Calculated properties

Within r²SCAN+rVV10//rev-vdW-DF2, the reaction 1/2 [RhCl3]2(g) + 3/2 SiH4(g) → Rh(s) + 3/2 SiCl2(g) + 3 H2(g) (remark: this method missed its lab check, putting depositions too far uphill) is found to have an electronic reaction energy ΔE_r of -1.50 eV, a free energy change of the reaction at 200 °C, 1 bar of each gas of -3.13 eV, a free energy change of the reaction at 300 °C, 1 bar of each gas of -3.43 eV and a free energy change of the reaction at 400 °C, 1 bar of each gas of -3.74 eV.
Within optB88-vdW//rev-vdW-DF2, the reaction Co(iPr-amd)2(g) + 4 SiH3Cl(g) → CoSi2(s) + 2 CH3CCH(g) + 2 SiCl2(g) + 4 CH3CN(g) + C2H4(g) + 11 H2(g) (iPr-amd: N,N'-diisopropylacetamidinate) (remark: this method missed its lab check, putting depositions too far uphill) is found to have an electronic reaction energy ΔE_r of 11.34 eV, a free energy change of the reaction at 200 °C, 1 bar of each gas of -0.84 eV, a free energy change of the reaction at 300 °C, 1 bar of each gas of -2.96 eV and a free energy change of the reaction at 400 °C, 1 bar of each gas of -5.10 eV.